DFT results

AlSe, sheet, -2% biaxial strain in its plane / rev-vdW-DF2 / VBM depth below vacuum 6.19 eV
O4Ru (C2/c), +2% biaxial strain in the (001) plane / r²SCAN+D3(BJ) / average electron effective mass 2.32 m0